Q: What does r²SCAN+rVV10 give for tetragonal lithium silver bromide LiAg5Br8 (I-4, tetragonal)?
A: The perceptual lightness L* is 30, the CIE 1976 a* coordinate is -7, the CIELAB yellow-blue coordinate b* is -8 and the CIELAB chroma C* is 11.

Q: What does r²SCAN give for NbPd6Te (P4/mmm)?
A: The perceptual lightness L* is 81, the CIE 1976 a* coordinate is 0.00, the CIELAB yellow-blue coordinate b* is 3 and the CIELAB chroma C* is 3.